Calculations on one impact of a neutral 15 eV He atom on bare (100) face of W (incident along the normal, on a line that passes 0.90 Å from W at the top and 1.31 Å from W 1.5 Å below the top, slab at 0 K, depths below the host's highest atom, negative above it) with r²SCAN molecular dynamics (remark: one trajectory, not a mean) yield a potential energy change at 81.8 fs of 0.61 eV.

With r²SCAN molecular dynamics, we obtain for the recoil ejection of SiBr from the surface of Si(111), with one H on each top Si atom, then modified (H replaced by Br: 5.2 per nm²) (kick along the outward normal to the group SiBr as a whole, which has 3 Si-Si bonds to the surface and whose Si lies 2.23 Å below the highest atom, 1.15 nm² cell at 0 K, one trajectory after a recoil of 16.42 eV) a potential energy change at 9.63 fs of 0.84 eV, a potential energy change at 19.78 fs of 2.56 eV, a potential energy change at 30.3 fs of 4.22 eV, a potential energy change at 41.35 fs of 5.53 eV, a potential energy change at 54.94 fs of 6.66 eV and a potential energy change at 67.28 fs of 7.67 eV.